Computed values

## trigonal Ag$_{2}$BaSe$_{2}$ (P-3m1, No. 164), hole carriers
r²SCAN + spin-orbit coupling results
remark: The undoped crystal's own electrons and holes change the coefficient by 10 μV/K or more up to 10¹⁸ per cm³ at 900 K, and the second set's often at heavier doping and lower temperature too. Those values hang on the gap, and on giving electrons and holes the same relaxation time. r2SCAN usually makes a gap too narrow. HSE06 gives these bands a gap of 1.50 eV
900 K Seebeck coefficient when doped to 1e+18 carriers per cubic centimeter: 682 uV/K
900 K Seebeck coefficient when doped to 1e+19 carriers per cubic centimeter: 500 uV/K
900 K Seebeck coefficient when doped to 1e+20 carriers per cubic centimeter: 313 uV/K
900 K Seebeck coefficient when doped to 1e+21 carriers per cubic centimeter: 160 uV/K

## BaCu2GeS4 (P3121), holes
HSE06 + spin-orbit coupling results
900 K Seebeck coefficient when doped to 1e+18 carriers per cubic centimeter: 684 uV/K
900 K Seebeck coefficient when doped to 1e+19 carriers per cubic centimeter: 486 uV/K
900 K Seebeck coefficient when doped to 1e+20 carriers per cubic centimeter: 292 uV/K
900 K Seebeck coefficient when doped to 1e+21 carriers per cubic centimeter: 129 uV/K

## rhombohedral NiCa$_{4}$O$_{6}$ (R-3c, No. 167), electron carriers
r²SCAN+U + spin-orbit coupling results
900 K Seebeck coefficient when doped to 1e+18 carriers per cubic centimeter: -833 uV/K
900 K Seebeck coefficient when doped to 1e+19 carriers per cubic centimeter: -634 uV/K
900 K Seebeck coefficient when doped to 1e+20 carriers per cubic centimeter: -436 uV/K
900 K Seebeck coefficient when doped to 1e+21 carriers per cubic centimeter: -240 uV/K

## MgZnS2 (Pmc21), electrons
HSE06 + spin-orbit coupling results
900 K Seebeck coefficient when doped to 1e+18 carriers per cubic centimeter: -454 uV/K
900 K Seebeck coefficient when doped to 1e+19 carriers per cubic centimeter: -261 uV/K
900 K Seebeck coefficient when doped to 1e+20 carriers per cubic centimeter: -100 uV/K

## rhombohedral LuSF (R-3m, No. 166), electron carriers
HSE06 + spin-orbit coupling results
900 K Seebeck coefficient when doped to 1e+18 carriers per cubic centimeter: -676 uV/K
900 K Seebeck coefficient when doped to 1e+19 carriers per cubic centimeter: -478 uV/K
900 K Seebeck coefficient when doped to 1e+20 carriers per cubic centimeter: -283 uV/K
900 K Seebeck coefficient when doped to 1e+21 carriers per cubic centimeter: -116 uV/K

## V2O5 (Pnma), electrons
r²SCAN + spin-orbit coupling results
900 K Seebeck coefficient when doped to 1e+18 carriers per cubic centimeter: -797 uV/K
900 K Seebeck coefficient when doped to 1e+19 carriers per cubic centimeter: -599 uV/K
900 K Seebeck coefficient when doped to 1e+20 carriers per cubic centimeter: -401 uV/K
900 K Seebeck coefficient when doped to 1e+21 carriers per cubic centimeter: -203 uV/K

## tetragonal BeZnS$_{2}$ (I-42d, No. 122), electron carriers
r²SCAN + spin-orbit coupling results
900 K Seebeck coefficient when doped to 1e+18 carriers per cubic centimeter: -569 uV/K
900 K Seebeck coefficient when doped to 1e+19 carriers per cubic centimeter: -374 uV/K
900 K Seebeck coefficient when doped to 1e+20 carriers per cubic centimeter: -205 uV/K
900 K Seebeck coefficient when doped to 1e+21 carriers per cubic centimeter: -92 uV/K

## rhombohedral magnesium silicofluoride (R-3, No. 148), electron carriers
HSE06 + spin-orbit coupling results
900 K Seebeck coefficient when doped to 1e+18 carriers per cubic centimeter: -561 uV/K
900 K Seebeck coefficient when doped to 1e+19 carriers per cubic centimeter: -364 uV/K
900 K Seebeck coefficient when doped to 1e+20 carriers per cubic centimeter: -178 uV/K

## rhombohedral cadmium(II) sulfide (R3m, No. 160), hole carriers
HSE06 + spin-orbit coupling results
900 K Seebeck coefficient when doped to 1e+18 carriers per cubic centimeter: 727 uV/K
900 K Seebeck coefficient when doped to 1e+19 carriers per cubic centimeter: 529 uV/K
900 K Seebeck coefficient when doped to 1e+20 carriers per cubic centimeter: 333 uV/K
900 K Seebeck coefficient when doped to 1e+21 carriers per cubic centimeter: 152 uV/K

## orthorhombic HfCuKS$_{3}$ (Cmcm, No. 63), hole carriers
HSE06 + spin-orbit coupling results
900 K Seebeck coefficient when doped to 1e+18 carriers per cubic centimeter: 639 uV/K
900 K Seebeck coefficient when doped to 1e+19 carriers per cubic centimeter: 441 uV/K
900 K Seebeck coefficient when doped to 1e+20 carriers per cubic centimeter: 246 uV/K
900 K Seebeck coefficient when doped to 1e+21 carriers per cubic centimeter: 88 uV/K

## γ-calcium sulphate (P6$_{2}$22, No. 180), electron carriers
r²SCAN + spin-orbit coupling results
900 K Seebeck coefficient when doped to 1e+18 carriers per cubic centimeter: -582 uV/K
900 K Seebeck coefficient when doped to 1e+19 carriers per cubic centimeter: -384 uV/K
900 K Seebeck coefficient when doped to 1e+20 carriers per cubic centimeter: -196 uV/K
900 K Seebeck coefficient when doped to 1e+21 carriers per cubic centimeter: -60 uV/K

## rhombohedral InScSe$_{2}$ (R-3m, No. 166), electron carriers
r²SCAN + spin-orbit coupling results
remark: The undoped crystal's own electrons and holes change the coefficient by 10 μV/K or more up to 10¹⁸ per cm³ at 300 K, up to 10²⁰ at 600 K and up to 10²⁰ at 900 K, and the second set's often at heavier doping and lower temperature too. Those values, of which some even have their sign reversed, hang on the gap, and on giving electrons and holes the same relaxation time. r2SCAN usually makes a gap too narrow. HSE06 gives these bands a gap of 0.44 eV
900 K Seebeck coefficient when doped to 1e+18 carriers per cubic centimeter: 82 uV/K
900 K Seebeck coefficient when doped to 1e+19 carriers per cubic centimeter: 48 uV/K
900 K Seebeck coefficient when doped to 1e+20 carriers per cubic centimeter: -245 uV/K
900 K Seebeck coefficient when doped to 1e+21 carriers per cubic centimeter: -206 uV/K

## rhombohedral BaZr$_{4}$P$_{6}$O$_{24}$ (R-3, No. 148), hole carriers
HSE06 + spin-orbit coupling results
remark: The holes are so heavy that they may hop rather than move in bands, which the calculation assumes
900 K Seebeck coefficient when doped to 1e+18 carriers per cubic centimeter: 860 uV/K
900 K Seebeck coefficient when doped to 1e+19 carriers per cubic centimeter: 662 uV/K
900 K Seebeck coefficient when doped to 1e+20 carriers per cubic centimeter: 463 uV/K
900 K Seebeck coefficient when doped to 1e+21 carriers per cubic centimeter: 265 uV/K

## rhombohedral Sn$_{3}$MgCu$_{2}$S$_{8}$ (R-3m, No. 166), electron carriers
HSE06 + spin-orbit coupling results
900 K Seebeck coefficient when doped to 1e+18 carriers per cubic centimeter: -628 uV/K
900 K Seebeck coefficient when doped to 1e+19 carriers per cubic centimeter: -432 uV/K
900 K Seebeck coefficient when doped to 1e+20 carriers per cubic centimeter: -241 uV/K
900 K Seebeck coefficient when doped to 1e+21 carriers per cubic centimeter: -84 uV/K

## Cs2LiScCl6 (R-3m), holes
HSE06 + spin-orbit coupling results
900 K Seebeck coefficient when doped to 1e+18 carriers per cubic centimeter: 856 uV/K
900 K Seebeck coefficient when doped to 1e+19 carriers per cubic centimeter: 657 uV/K
900 K Seebeck coefficient when doped to 1e+20 carriers per cubic centimeter: 460 uV/K
900 K Seebeck coefficient when doped to 1e+21 carriers per cubic centimeter: 267 uV/K

## tetragonal Hg$_{4}$MgSe$_{5}$ (I-4m2, No. 119), hole carriers
r²SCAN + spin-orbit coupling results
remark: The undoped crystal's own electrons and holes change the coefficient by 10 μV/K or more up to 10¹⁹ per cm³ at 300 K, up to 10²⁰ at 600 K and up to 10²⁰ at 900 K, and the second set's often at heavier doping and lower temperature too. Those values, of which some even have their sign reversed, hang on the gap, and on giving electrons and holes the same relaxation time. r2SCAN can close a real gap. HSE06 gives these bands a gap of 0.32 eV
900 K Seebeck coefficient when doped to 1e+18 carriers per cubic centimeter: -71 uV/K
900 K Seebeck coefficient when doped to 1e+19 carriers per cubic centimeter: -40 uV/K
900 K Seebeck coefficient when doped to 1e+20 carriers per cubic centimeter: 181 uV/K
900 K Seebeck coefficient when doped to 1e+21 carriers per cubic centimeter: 125 uV/K

## α-cristobalite silicon dioxide (P4$_{1}$2$_{1}$2, No. 92), hole carriers
HSE06 + spin-orbit coupling results
900 K Seebeck coefficient when doped to 1e+18 carriers per cubic centimeter: 825 uV/K
900 K Seebeck coefficient when doped to 1e+19 carriers per cubic centimeter: 626 uV/K
900 K Seebeck coefficient when doped to 1e+20 carriers per cubic centimeter: 430 uV/K
900 K Seebeck coefficient when doped to 1e+21 carriers per cubic centimeter: 242 uV/K

## monoclinic ZnCu$_{2}$SiSeS$_{3}$ (Cm, No. 8), electron carriers
r²SCAN + spin-orbit coupling results
900 K Seebeck coefficient when doped to 1e+18 carriers per cubic centimeter: -479 uV/K
900 K Seebeck coefficient when doped to 1e+19 carriers per cubic centimeter: -289 uV/K
900 K Seebeck coefficient when doped to 1e+20 carriers per cubic centimeter: -159 uV/K

## monoclinic ZnBa$_{2}$O$_{3}$ (C2/c, No. 15), electron carriers
r²SCAN + spin-orbit coupling results
900 K Seebeck coefficient when doped to 1e+18 carriers per cubic centimeter: -526 uV/K
900 K Seebeck coefficient when doped to 1e+19 carriers per cubic centimeter: -330 uV/K
900 K Seebeck coefficient when doped to 1e+20 carriers per cubic centimeter: -150 uV/K

## tetragonal Cr$_{4}$BiAgO$_{14}$ (I4, No. 79), hole carriers
HSE06 + spin-orbit coupling results
remark: The holes are so heavy that they may hop rather than move in bands, which the calculation assumes
900 K Seebeck coefficient when doped to 1e+18 carriers per cubic centimeter: 812 uV/K
900 K Seebeck coefficient when doped to 1e+19 carriers per cubic centimeter: 614 uV/K
900 K Seebeck coefficient when doped to 1e+20 carriers per cubic centimeter: 415 uV/K
900 K Seebeck coefficient when doped to 1e+21 carriers per cubic centimeter: 215 uV/K

## LiMg2RuH7 (P63/mmc), electrons
r²SCAN + spin-orbit coupling results
900 K Seebeck coefficient when doped to 1e+18 carriers per cubic centimeter: -708 uV/K
900 K Seebeck coefficient when doped to 1e+19 carriers per cubic centimeter: -509 uV/K
900 K Seebeck coefficient when doped to 1e+20 carriers per cubic centimeter: -313 uV/K
900 K Seebeck coefficient when doped to 1e+21 carriers per cubic centimeter: -136 uV/K

## ThNCl (P4/nmm), holes
r²SCAN + spin-orbit coupling results
900 K Seebeck coefficient when doped to 1e+18 carriers per cubic centimeter: 805 uV/K
900 K Seebeck coefficient when doped to 1e+19 carriers per cubic centimeter: 606 uV/K
900 K Seebeck coefficient when doped to 1e+20 carriers per cubic centimeter: 408 uV/K
900 K Seebeck coefficient when doped to 1e+21 carriers per cubic centimeter: 211 uV/K

## monoclinic AuNbP$_{2}$O$_{8}$ (C2/m, No. 12), hole carriers
r²SCAN + spin-orbit coupling results
remark: The undoped crystal's own electrons and holes change the coefficient by 10 μV/K or more up to 10¹⁹ per cm³ at 900 K, and the second set's often at heavier doping and lower temperature too. Those values hang on the gap, and on giving electrons and holes the same relaxation time. r2SCAN usually makes a gap too narrow. HSE06 gives these bands a gap of 2.25 eV; The holes are so heavy that they may hop rather than move in bands, which the calculation assumes
900 K Seebeck coefficient when doped to 1e+18 carriers per cubic centimeter: 124 uV/K
900 K Seebeck coefficient when doped to 1e+19 carriers per cubic centimeter: 591 uV/K
900 K Seebeck coefficient when doped to 1e+20 carriers per cubic centimeter: 403 uV/K
900 K Seebeck coefficient when doped to 1e+21 carriers per cubic centimeter: 201 uV/K

## trigonal In$_{2}$Sc$_{4}$O$_{9}$ (P-3c1, No. 165), hole carriers
r²SCAN + spin-orbit coupling results
900 K Seebeck coefficient when doped to 1e+18 carriers per cubic centimeter: 863 uV/K
900 K Seebeck coefficient when doped to 1e+19 carriers per cubic centimeter: 665 uV/K
900 K Seebeck coefficient when doped to 1e+20 carriers per cubic centimeter: 467 uV/K
900 K Seebeck coefficient when doped to 1e+21 carriers per cubic centimeter: 270 uV/K